DFT results

BiAlBa₂O₆ in Fm3̄m; MACE-MPA-0+D3(BJ) (machine-learned potential); bulk modulus: 130 GPa
CoCr₃Nb₂ in R3̄m; DFT-PBEsol; bulk modulus: 246 GPa